Simulation summary

compound, symmetry, system, method, WF [eV]
(10-10) hexagonal SrLa2Cu6 surface, "P6/mmm, no. 191", 19.1 Å thick film, hybrid DFT (HSE06), 3.21